[LAK on r2SCAN geometries] InGaZnO4 (amorphous, quench rate = 3 K/ps), In atom (bonded to 6 O; 3.86 Å from the defect) at interstitial H (charge -1; as a hydroxyl; nearest metals Ga at 2.4 Å, In at 2.5 Å, Zn at 2.6 Å, In at 2.6 Å and Ga at 3.5 Å) (remark: such values missed their lab check, which had only other elements; a learned potential made the glass; metals trap two of the electrons, and in HSE06 such forms are almost never as stable as charge +1; includes a lasting rearrangement of the glass): C_Q(¹¹⁵In) = 323 MHz
[transition-state theory on rev-vdW-DF2//r2SCAN+rVV10 (no better than guessing on published processes)] bare Cu(111) versus amorphous SiO2 with 4.1 OH per nm², initial uptake of tetrakis(dimethylamido)zirconium with no inhibitor, precursor at 10 Pa (remark: this method missed its lab check on sticking probabilities; first steps on ideal surfaces, not a film's selectivity; one patch of a glass that a learned potential made; the slab has a lower form; this approach missed its lab check on selectivity; uptake on Cu(111) may be too high; uptake on SiO2 may be too high): log10 of the Cu(111)/SiO2 uptake rate ratio at 150 °C = -0.1, log10 of the Cu(111)/SiO2 uptake rate ratio at 250 °C = -1.1, log10 of the Cu(111)/SiO2 uptake rate ratio at 350 °C = -2.2
[RPBE-D3//r2SCAN+rVV10] InMe3 adsorbed on amorphous Al2O3 with 7.2 OH per nm², coverage 0.90 per nm², reacted: split into InC2H6 (on O) and CH3 (on Al), 1 In-C bond opened (remark: not checked against measurements; one small patch, and a learned potential made the glass; the surface is metastable, as it has a lower form; other products may be lower): reaction energy for chemisorption from the gas, with reaction at the surface (negative = exothermic) = -1.02 eV
[rev-vdW-DF2//r2SCAN+rVV10] Si(100)-(2×1) with mixed OH/H termination (one OH and one H on every dimer, all OH on a common side of the row) in which 3.4 OH/nm² have been swapped for F, removal of one surface atom as SiF2(g), 1.18 nm² slab cell (remark: not checked against measurements; an upper bound): removal energy at the easiest site found, with any ligands taken from the surface = 4.63 eV
[DFT-r2SCAN] amorphous In2O3, O atom (bonded to 4 In; 2.59 Å from the defect) at an O vacancy (charge +2; the missing O was bonded to 4 In; nearest metals In at 2.5 Å, In at 2.6 Å, In at 2.6 Å, In at 2.8 Å and In at 3.3 Å) (remark: such values missed their lab check; a learned potential made the glass): ¹⁷O QCC (C_Q) = 2.52 MHz, asymmetry parameter of the nuclear quadrupole interaction = 0.24
[DFT-HSE06] monoclinic Ga2O3, fluorine–vacancy complex (FO–VGa), charge -1, spin 1/2, on the Ga site with 4 O at a mean 1.84 Å and the O site with 3 Ga at a mean 1.91 Å, about Cs symmetry, nucleus: F with 2 Ga at 1.95 to 1.96 Å, part of the defect, 6.31 Å from the atom with the most spin: Voronoi spin population of the atom = 0.000 electrons
[optB88-vdW//r2SCAN+rVV10] amorphous HfO2 surface bearing 6.7 OH groups per nm², reaction SiPh(OMe)3 → SiPh(OMe)2* + OMe* (SiPh(OMe)3 = trimethoxy(phenyl)silane), in-plane cell area 1.19 nm² (remark: r2SCAN+rVV10 missed its lab check on barriers; a lower path may exist; a proton moves first, over the path's highest saddle; one patch of a glass that a learned potential made; other bonds change too): transition-state energy (relative to the separated reactants, after a proton's move) = -1.61 eV
[ωB97M-V//PBE0-D3(BJ)] gas-phase reaction Ga(nPr)3 → Ga(nPr)2 + nPr (remark: not checked against measurements): DH_298 (bond dissociation enthalpy) = 302.3 kJ mol⁻¹, Gibbs free energy change of the reaction at 298 K and 1 bar = 238 kJ mol⁻¹, Gibbs free energy change of the reaction at 500 K and 1 bar = 193 kJ mol⁻¹, Gibbs free energy change of the reaction at 700 K and 1 bar = 148 kJ mol⁻¹
[r2SCAN+rVV10] amorphous SiO2 surface bearing 4.1 OH groups per nm², reaction [C2H3O2]* + HfCp(OMe)3 → OMe* + [C2H3O2]Hf(C5H5)(OMe)2 (HfCp(OMe)3 = (cyclopentadienyl)trimethoxohafnium) at a full inhibitor layer of acetic acid (bound by AcOH + OH* → C2H3O2* + H2O; 3.4 per nm²), less one molecule per cell,, in-plane cell area 1.45 nm² (remark: not checked against measurements; one patch of a glass that a learned potential made; the slab has a lower form): apparent barrier (transition state vs. separated reactants) = -0.06 eV, activation barrier relative to the adsorbed state = 1.10 eV, adsorbed-product state energy with respect to the isolated reactants = -0.86 eV, reaction energy to the fully separated products, referenced to the separated reactants = -0.39 eV
[rev-vdW-DF2] surface reaction CH2CH_ads → C2H2_ads + H_ads on NiSi(111), Ni/Si termination: r(C···H) of the scissile bond in the transition structure = 1.83 Å, magnitude of the TS imaginary frequency with the slab atoms held fixed = 575 cm-1, q_ads(TS), net Bader charge = -1.93 e, ΔE_ZPE‡ for the forward reaction = -0.15 eV
[CCSD(T)//ωB97X-D3(BJ)] the gas-phase dissociation AlMe3(NHMe2) → AlMe2(NHMe2) + CH3 (remark: not checked against measurements): 0 K bond dissociation energy = 3.67 eV
[DFT-r2SCAN] Ta/N co-substituted polar orthorhombic Hf0.5Zr0.5O2, Ta at 3.12% of the cation sublattice and N at 1.56% of the anion sublattice, zero external stress, one Zr16Hf15TaO63N SQS supercell, one domain, index 1 for the long axis and 3 for the polar axis, pointing along P relative to fluorite (remark: not checked against measurements): elastic constant C11 = 367 GPa, elastic constant C22 = 404 GPa, elastic constant C33 = 399 GPa, elastic constant C23 = 131 GPa, elastic constant C13 = 106 GPa, elastic constant C12 = 139 GPa
[rev-vdW-DF2] saddle-point configuration for an inward O hop at the (Al,Ni)-terminated NiAl(110) surface, the most weakly bound atom of an adsorbed layer of 10.0 O atoms/nm² (7 per cell), with the others left on the surface, between its most stable site up to 2.15 Å deep and that 2.15 to 4.3 Å deep: maximum host-atom displacement induced by all O atoms in the cell = 1.28 Å, E_strain of the host lattice (whole cell, due to all O atoms) = 4.46 eV
[RPA+rSE@PBEsol//r2SCAN+rVV10] HCl adsorption on AlN(0001) covered by NH2 on 0.75 and NH3 on 0.25 of the top Al atoms, undissociated, 1.00 molecules/nm² (remark: not checked against measurements; the slab has an unscreened polarization field; at best metastable, as a reacted form is lower in r2SCAN+rVV10): E_ads (negative for stable adsorption) = -0.13 eV
[DFT-r2SCAN] 4H-SiC, nitrogen interstitial (N_i), 4H polytype, charge -1, atom: N with 1 C at 1.43 Å and 2 Si at 1.63 to 1.91 Å, part of the defect: N Bader charge q (ground state) = -1.91 e
[r2SCAN-D4//PBE0-D3(BJ)] the gas-phase reaction FeF3 → FeF2 + F: DH_298 (bond dissociation enthalpy) = 380.4 kJ mol⁻¹
[PBE0-D3(BJ)//ωB97X-D3(BJ)] reaction of TaBr5 with HCOOH to form Ta(HCOO)Br4 and HBr in the gas phase (remark: the same calculation in ωB97M-V missed its lab check on activation energies): 298 K activation enthalpy for the singlet channel measured from the separated-reactant asymptote = 2.3 kJ mol⁻¹
[HSE06 on r2SCAN geometries] In-Ga-Zn oxide (amorphous, 4:2:3 metal atomic ratio), O atom (bonded to 2 In, 1 Ga and 1 Zn; 3.19 Å from the defect) at an O vacancy (charge +2; the missing O was bonded to 2 In, 1 Ga and 1 Zn; nearest metals Zn at 1.8 Å, Ga at 2.5 Å, In at 2.6 Å, In at 2.7 Å and Zn at 3.5 Å) (remark: such values missed their lab check; a learned potential made the glass; the structure isn't a minimum in HSE06): ¹⁷O QCC (C_Q) = -1.59 MHz
[optB88-vdW//rev-vdW-DF2] Al(CH3)2F adsorbed on Mo(111) (remark: the same calculation in rev-vdW-DF2 missed its lab check): adsorption energy (negative values indicate binding) = -2.91 eV, energy of formation from Al(s), CH4(g), HF(g) and H2(g) = -3.24 eV
[r2SCAN+rVV10 on r2SCAN geometries] cobalt interstitial in amorphous Al2O3, q = -1, midgap Fermi level, mean over the most stable site in each supercell (remark: not checked against measurements; a learned potential made the glass; the glass settled further in some cells): solution energy relative to bulk Co = 4.26 eV, dissolution energy with respect to a free Co atom = -0.63 eV
[ωB97M-V//PBE0-D3(BJ) in PySCF] the gas-phase reaction CH3N(CH3)CH2CHNCH3 → HN(CH3)2 + CH2CHNCH2 (remark: not checked against measurements): enthalpy change for the reaction at 298 K = 85.2 kJ mol⁻¹
[HSE06 on r2SCAN geometries] amorphous In-Zn oxide (In:Zn = 2:1), Zn atom (neighbours O at 1.97, 1.98, 1.98 and 2.01 Å; H at 1.72 Å; nearest metal Zn at 2.80 Å; 1.72 Å from the defect) at interstitial H (charge 0; as H on metal; nearest metals Zn at 1.7 Å, In at 2.3 Å, Zn at 2.4 Å, Zn at 2.6 Å and In at 3.2 Å) (remark: a learned potential made the glass; the structure isn't a minimum in HSE06; this form is never the stable one in HSE06): s contribution to the local spin moment in the PAW sphere = -0.014 electrons, p-electron spin moment of the atom within its PAW sphere = -0.007 electrons, d-projected spin population within the atomic PAW sphere = 0.090 electrons
[r2SCAN-D4//ωB97X-D3(BJ)] electron-impact cracking of RuCl(CO) gas to Ru(CO)⁺ + Cl + 2e⁻ (remark: not checked against measurements; a ground state's spin is unsure): E_th (thermochemical, 0 K) = 11.41 eV
[RPBE//rev-vdW-DF2] fragmentation of adsorbed CH3C(C)CH into CH3CC and CH adspecies on Si-terminated Mo3Si(110) (remark: not checked against measurements): reaction energy with each species adsorbed separately = 1.07 eV